Computed values

Al8Ge10Tc9 (I4mm, no. 107) by r2SCAN meta-GGA => shear modulus 139 GPa, Young's modulus 335 GPa
BeThN2 (Pnma) by DD-RSH-CAM with spin-orbit coupling => calculated band gap 2.48 eV
In6WO12 (R-3), neutral O vacancy by r2SCAN meta-GGA => change of the net moment by a vacancy 0.00 μB
CoMn2Si (P4/nmm, no. 129) by r2SCAN meta-GGA => density 7.27 g/cm³, energy above competing phases 23 meV/atom, cohesive energy 4.32 eV/atom, states at Fermi level 0.35 per eV per atom
Bi6Ca3Pb3Te16 (001) surface (C2/m, no. 12) by r2SCAN+rVV10 => work function 5.92 eV
IrLa4Ni3 (P-3m1, no. 164) by r2SCAN meta-GGA => formation energy -0.40 eV/atom
AuBe5-type HfNi5 by r2SCAN meta-GGA => volume 12.1 Å³/atom
Na2PdPtIn (P3m1) by r2SCAN+rVV10 => shear modulus 19 GPa, Young's modulus 52 GPa
Cd2TeS (P3m1) by r2SCAN+rVV10 => volume 29.6 Å³/atom
hafnium germanate (010) surface (P21/c, no. 14) by r2SCAN meta-GGA => ionization potential 7.74 eV
NbFeSn (F-43m), (110) surface by r2SCAN meta-GGA => surface energy 1.93 J/m2
B3As2P (Cmc21) by the study of doping limits (r2SCAN, against HSE06's band edges) => p-type doping limit above the valence-band top -1.24 eV, n-type doping limit below the conduction-band bottom -0.08 eV
CHfN3Sc2Zr (R3m, no. 160) by r2SCAN meta-GGA => magnetic moment 0.00 μB/atom
K2Mo6S3Se3 (P-3, no. 147) by DFT (PBEsol) => formation energy -0.79 eV/atom
Mo3Sb2O14 (P-1) by r2SCAN meta-GGA => magnetic moment 0.00 μB/atom
AsBiSe3 (P21/c, no. 14) by r2SCAN+D4 => formation energy -0.25 eV/atom
AuCa2Pd (Fm-3m, no. 225) by r2SCAN meta-GGA => volume 22.6 Å³/atom
Ba3PO2N2H (Pnma) by r2SCAN meta-GGA => bulk modulus 70 GPa
Al2BO6Y (P21/c, no. 14) by r2SCAN meta-GGA => density 4.31 g/cm³, energy above competing phases 74 meV/atom, cohesive energy 6.72 eV/atom
InO2Rb (I-42d, no. 122) by r2SCAN meta-GGA => density 5.01 g/cm³, cohesive energy 3.88 eV/atom
Ba2PdH4 (P1), (10-2) surface by r2SCAN+rVV10 => surface energy 0.64 J/m2
La2O6W (Fddd, no. 70) by r2SCAN meta-GGA => formation energy -3.08 eV/atom [lab value: La2O6W (phase not stated): formation enthalpy = -2807 kJ/mol]
Ag5Ba2LaSe6 (C2/m, no. 12) by an optimally tuned hybrid (PBE-based) => tuned share of exact exchange at short range 35.2 %, spread of the Wannier function that it's tuned on 2.69 Å²
SnO2 (P21/c), (21-1) surface by r2SCAN+rVV10 => surface energy 1.78 J/m2
marcasite-type ruthenium diarsenide (001) surface (Pnnm, no. 58) by r2SCAN meta-GGA => surface energy 1.56 J/m2
BaN6PaW2 (Cmcm, no. 63) by r2SCAN+rVV10 => volume 15.4 Å³/atom
LHO (P21, no. 4) by r2SCAN meta-GGA => calculated least direct gap 4.85 eV
AgF6In (R-3, no. 148) by r2SCAN+rVV10 => magnetic moment 0.00 μB/atom
In4Se5Te (Imma, no. 74) by r2SCAN+rVV10 => volume 27.8 Å³/atom
Cu2Pb13Pd11Zr13 (R3, no. 146) by r2SCAN meta-GGA => volume 22.0 Å³/atom
Ge3O8Pb (P-3m1, no. 164) by r2SCAN+rVV10 => magnetic moment 0.00 μB/atom
tungstia (P31m, no. 157) by HSE06 hybrid DFT => calculated band gap 3.85 eV [lab value: WO3 (P21/c): band gap = 2.8 eV (approximate)]